Compound & Space group & Case & Theory & Remark & Result \\
\hline
OH-terminated m-HfO$_2$($\bar{1}$11) (terminal OH: 2.3 nm⁻², bridging OH: 2.3 nm⁻²) & - & C atom (bonded to 3 H and Si; C-Si 1.87 Å) of intact adsorbed SiMe2Cl2, surface concentration Γ = 0.76 nm⁻² & HSE06 ΔSCF on r2SCAN+rVV10 geometries & not checked against measurements; partly dissociated, with a bond stretched by over 18%; at best metastable, as a reacted form is lower & core-level C 1s binding-energy shift (relative to C bonded to 3 H and Si in gaseous SiMe2Cl2) -1.19 eV \\
clean, 2×1-reconstructed (001) face of silicon & - & band of the antisymmetric C-H stretch of CH3 bonded to Si (2 modes per cell) at the reacting site after the step SiH3CH3(g) → SiH2CH3* + H* (at the two atoms of one dimer (bare Si and bare Si)), 2.4 nm² surface cell & r2SCAN+rVV10 & not checked against measurements; the product may have lower forms & infrared intensity (per cell, field normal to the surface) 3.0 km/mol \\
bare molybdenum (110) substrate & - & band of the skeletal bend at N bonded to two C and two Mo (mixed with the rock of CH3 bonded to N; symmetric Mo-N stretch of N bonded to two C and two Mo; one mode per cell) at the reacting site before the step NMe2* → MeN=CH2* + H* (earlier: NMe2 is adsorbed alone), 1.1 nm² surface cell & r2SCAN+rVV10 & not checked against measurements & infrared intensity (per cell, field normal to the surface) 0.0 km/mol \\
substitutional N at the C site near the interface between SiO$_2$ and the polar faces of 4H-SiC & - & 4H-SiC(0001)/SiO$_2$, Si face, interface 1, 1.5 Å inside the SiC, site coordination 4 Si & HISS & one site in one model; one charge is only metastable; the same calculation in HSE06 missed its lab check & transition level above valence band of 4H-SiC (0/-1) 3.92 eV \\
SiO$_2$ (amorphous, 4.1 surface OH per nm²) & - & C atom (in C5H5Zr; bonded to H, 2 C and Zr; one of 5 alike) of the adsorbed product of the step O-H* + (O)2Zr(C5H5)(NMe2)* → (O)3Zr(C5H5)* + HNMe2 (earlier: ZrCp(NMe2)3 binds at O-H and loses NMe2 as HNMe2, then the grafted group loses NMe2 as HNMe2 to another O-H), surface concentration Γ = 0.69 nm⁻² & HSE06 ΔSCF on r2SCAN+rVV10 geometries & not checked against measurements; one small patch, and a learned potential made the glass; the surface is metastable, as it has a lower form; the product may have lower forms & core-level C 1s binding-energy shift (relative to C bonded to H, 2 C and Zr in gaseous ZrCp(NMe2)3) 0.73 eV \\
wurtzite aluminum nitride & P6$_3$mc, hexagonal & ($\mathrm{Ge_{Al}}$ + $\mathrm{C_{N}}$) complex, charge +1, spin 1/2, about Cs symmetry, nucleus: N with 4 Al at 1.86 to 1.91 Å, 3.15 Å from the atom with the most spin, mean of 2 alike & r2SCAN on HSE06 geometries & in a test radical the isotropic part was over 25% off the all-electron value & isotropic ¹⁴N hyperfine coupling a 2.62 MHz; axial ¹⁴N hyperfine coupling b (A∥ = a + 2b) 1.70 MHz \\
one adsorbed Pd atom on the bare (110) surface of GaAs & - & - & transition-state theory on PBEsol with r2SCAN+rVV10's prefactor & the same calculation in r2SCAN+rVV10 missed its lab check on barriers; it lies within the top layers, so is no ordinary adatom & rate per path of hopping in the easiest direction (25 °C) 1600 s⁻¹; rate per path of hopping in the easiest direction (100 °C) 100000 s⁻¹; rate per path of hopping in the easiest direction (250 °C) 1.2e+07 s⁻¹; rate per path of hopping in the easiest direction (400 °C) 1.7e+08 s⁻¹ \\
c-boron nitride & - & $\mathrm{Mn_{B}}$ defect, charge 0, spin 2, about D2d symmetry, nucleus: N with 4 B at 1.54 to 1.57 Å, 3.99 Å from the atom with the most spin, mean of 4 alike & HSE06 hybrid DFT & the ground state is unsure & principal ¹⁴N hyperfine value (smallest in size) 0.85 MHz; principal ¹⁴N hyperfine value (middle in size) 0.88 MHz; principal ¹⁴N hyperfine value (largest in size) 1.44 MHz; core-polarization part of the isotropic ¹⁴N hyperfine coupling -0.09 MHz \\